Calculated properties

Formula, Symmetry, Case, Method, Remark, Result, expt.
Na2MoO2Te2, C2/c, -, PBEsol, -, Voigt–Reuss–Hill shear modulus 5.34 GPa; Young's modulus E in the Hill approximation 14.27 GPa; Poisson's ratio (Voigt–Reuss–Hill average) 0.335; polycrystalline longitudinal sound velocity 2.377 km s⁻¹; isotropic aggregate VS 1.185 km s⁻¹, -
ZrTaW2Si2, Fmm2, -, r2SCAN+SOC, -, formation enthalpy -0.37 eV atom⁻¹, -
Rb2CdF2I2, I4/mmm, biaxially strained by -1.5% in the (001) plane, r2SCAN, -, volume 28.2 A^3/atom, -
CaMgScIn, F-43m, -, PBEsol, -, lowest q = 0 optical phonon frequency ν_opt (minus sign if imaginary) 125.0 cm^-1, -
Ba2Hf3S8, C2/m, -, r2SCAN, -, volume 27.3 A^3/atom, -
BaPt4In, F-43m, -, PET-OMat-S (machine-learned potential), without LO-TO splitting, maximum zone-center phonon frequency (no LO-TO splitting) 179 cm^-1, -
Ta5VC3, P3m1, -, r2SCAN+D3(BJ)-ATM, -, average DOS within approximately ±0.2 eV of the Fermi level 0.278 states/eV per atom, -
GaSeF, P21/m, -, r2SCAN+D3(BJ), doubtful, harmonic average of the effective mass of holes over crystal directions 2.151 m₀, -
CdZr2Al, P4/mmm, -, r2SCAN+rVV10, doubtful: it includes the strain energy of another functional's geometry, formation enthalpy -0.35 eV atom⁻¹, -
ordered Ba0.5Ca0.5Ge2O5, P1, -, PBEsol, -, bulk modulus B0 115 GPa, -
TaCu3, P4/mmm, -, HSE06, doubtful: it includes the strain energy of another functional's geometry, formation enthalpy 0.16 eV atom⁻¹, -
ordered FrAu3Se0.5S1.5, Cm, -, PBEsol, -, polycrystalline longitudinal sound velocity 1.488 km s⁻¹; isotropic aggregate VS 0.788 km s⁻¹; θD^el 84.72 K, -
ZrTa5Pt2, P-4m2, -, EAM (force field), without LO-TO splitting, maximum zone-center phonon frequency (no LO-TO splitting) 273 cm^-1, -
SnPAsO6, P312, -, r2SCAN, -, formation enthalpy -1.58 eV atom⁻¹, -
Sc2Sn, P63/mmc, -, HSE12+SOC, -, calculated electronic band gap 0.00 eV, -
TiPt4Al3, I4/mmm, -, MACE-MPA-0 (machine-learned potential), -, volume 15.1 A^3/atom, -
TiRhCu, C2/c, -, vdW-DF-C09, -, average DOS within approximately ±0.2 eV of the Fermi level 0.496 states/eV per atom, -
PtAl4Si, R-3m, -, PET-OMat-S (machine-learned potential), -, lowest q = 0 optical phonon frequency ν_opt (minus sign if imaginary) 93.67 cm^-1, -
zinc-blende magnesium selenide, F-43m, -, DD-RSH-CAM, -, calculated smallest direct gap 4.450 eV, "band gap = 4.05 eV (zinc blende, 300 K)"
Nb3Rh, Pm-3n, -, TPSS, -, average DOS within approximately ±0.2 eV of the Fermi level 0.771 states/eV per atom, -
PtCuAl2, Cmme, -, PBEsol, -, volume 13.7 A^3/atom, -
ordered Hg0.5Zn0.5S0.5Se0.5, R3m, biaxially strained by -1.5% in the (0001) plane, Stillinger-Weber (force field), without LO-TO splitting, maximum zone-center phonon frequency (no LO-TO splitting) 432 cm^-1, -
InGa3P3Bi, R3m, -, PET-OMAD-S (machine-learned potential), -, bulk modulus B0 61 GPa, -
CaSF6, C2, -, PBEsol, -, theoretical density 2.719 g cm⁻³; mean nearest-neighbor separation 1.855 Å; lattice parameter a 5.902 Å, -
ordered Cd0.25Zn0.75S0.75Se0.25, R3m, -, PET-MAD-S 1.6 (machine-learned potential), -, volume 21.8 A^3/atom, -
CaMgS2, P4/mmm, biaxially strained by +2.4% in the (001) plane, HSE06, -, calculated electronic band gap 3.06 eV, -
Ba3La, Pmm2, -, r2SCAN, -, calculated electronic band gap 0.00 eV, -
TiCu3, Pm-3m, -, r2SCAN+rVV10, -, average DOS within approximately ±0.4 eV of the Fermi level 1.083 states/eV per atom; spin polarisation near the Fermi level 31.35 %; maximum atom-resolved spin moment 0.931 Bohr magnetons, -
ScNaTe2, R3m, -, B1WC, -, calculated smallest direct gap 2.157 eV, -
Zr2AuCu, I4/mmm, -, PBEsol, -, volume 17.8 A^3/atom, -
layered perovskite Rb2MgF4, -, -, PET-MAD-S 1.6 (machine-learned potential), -, volume 16.1 A^3/atom, -
AgAlCl3Br, P1, cell parameters taken from AgGaCl3Br, HSE06, -, calculated electronic band gap 4.95 eV, -